Simulation summary

| compound | space group | case | functional | remark | result |
|---|---|---|---|---|---|
| rhombohedral HoOsRe3Sc | R3m | - | DFT (r2SCAN) | - | heat of formation -0.31 eV/atom |
| monoclinic AgMoS4Ta | P2/m | - | PET-MAD corrected by r²SCAN+rVV10, by classical dynamics | an upper limit | log Ag tracer diffusivity (or upper bound) in the defect-free crystal at 600 K -8.14 log₁₀ of cm²/s |
| hexagonal Hf2N4NaTa | P6_3/mmc | - | DFT (r2SCAN) | - | density ρ 10.76 g/cc; E_coh 6.67 eV/atom |
| NaLiF2 | P4/mmm | - | DFT (r2SCAN) | - | modulus of rigidity 43 GPa; Young's modulus 104 GPa |
| triclinic O14V13 | P-1 | - | DFT (r2SCAN) | - | cell volume per atom 10.0 Å3/atom |
| LiBa2HgPSF2 | P2221 | - | DFT (r2SCAN) | - | heat of formation -2.29 eV/atom |
| monoclinic LiO2Pr | P2_1/c | - | r²SCAN+rVV10 | - | conduction-band effective mass 1.28 m_0 |
| CuScTiSe2S2 | P4122 | - | DFT (r2SCAN) | - | computed bandgap energy 0.00 eV |
| Re3N | P63/mmc | - | DFT (r2SCAN) | - | density ρ 19.43 g/cc; E_coh 6.90 eV/atom; density of states at the Fermi level 0.517 per eV per atom |
| rhombohedral AsInSe3 | R3m | - | r²SCAN+rVV10 | - | net magnetic moment μ 0.00 μ_B/atom |
| monoclinic Cr2HfInK2S8 | C2/m | - | DFT (r2SCAN) | the magnetic order is undecided | maximum local magnetic moment 2.69 μB; saturation magnetisation μ_0M_s 0.17 T; magnitude of the spin polarisation P at the Fermi energy 91 %; FM stabilisation energy against the most favourable competing order 0.0 meV per magnetic atom |
| La3B3N | P-1 | - | DFT (r2SCAN) | - | heat of formation -0.74 eV/atom |
| orthorhombic Mo2N3 | Cmcm | (010) surface | DFT-PBEsol | - | WF 5.88 eV |
| Lu12Zr11PO41N | Cm | - | DFT (r2SCAN) | - | heat of formation -3.58 eV/atom |
| orthorhombic B6Mn7Si2 | Cmmm | - | DFT (r2SCAN) | the magnetic order is undecided | maximum local magnetic moment 2.27 μB; saturation magnetisation μ_0M_s 0.92 T; magnitude of the spin polarisation P at the Fermi energy 4 %; FM stabilisation energy against the most favourable competing order -10 meV per magnetic atom |
| tetragonal LiO8Pa3 | I4/mmm | - | B3LYP | - | computed bandgap energy 4.45 eV |
| trigonal CdF2O6S2 | P-3 | - | r²SCAN+D4 | - | cell volume per atom 14.5 Å3/atom |
| trigonal BS | P-3c1 | - | rev-vdW-DF2 | - | heat of formation -0.45 eV/atom |
| monoclinic Ag3CuO6Rh2 | C2/m | - | DFT (r2SCAN) | 67% if the elements aren't told apart | area fraction of the dominant facet family in the Wulff shape 44 % |
| orthorhombic Be4MgS3Se2 | Cmc2_1 | carriers: holes | HSE06 with spin-orbit coupling where it matters, averaged at 300 K, over all directions | - | ⟨m_h*⟩ (HSE06) 0.68 m_0 |
| BaHfGe3O9 | P321 | - | DFT (r2SCAN) | - | density ρ 5.44 g/cc; energy above the lowest-energy combination of other phases 250 meV/atom; E_coh 5.49 eV/atom |
| hexagonal Ge4Zr5 | P6_3/mcm | compare: structure | BEEF-vdW | - | BEEF-vdW formation energy -0.788 eV/atom; BEEF-vdW ensemble standard deviation of the formation energy 0.135 eV/atom; standard deviation σ of ΔE vs. the lower-energy crystal structure in the trial report 12 meV/atom; ensemble probability of being more stable than the lower-energy structure reported in its trial 1 % |
| hexagonal RuSb2Zr6 | P-6 | - | DFT (r2SCAN) | - | heat of formation -0.55 eV/atom |
| Li3Mn2SiTe6 | C2 | - | DFT (r2SCAN) | - | net magnetic moment μ 0.75 μ_B/atom |